DFT results

Compound & Space group & expt. & Method & Theoretical bandgap energy [eV] \\
\hline
SiGe & P3m1 & Si0.5Ge0.5 (alloy, amorphous): optical gap 1.45 eV (film, hydrogenated a-Si,Ge:H, about 50 at.% Ge, glow discharge, Tauc plot) & HSE06 & 1.01 \\